Calculated properties

At the HSE level, In2Ga5P4As3 (Cm) shows a ΔEf of -0.4 eV/atom.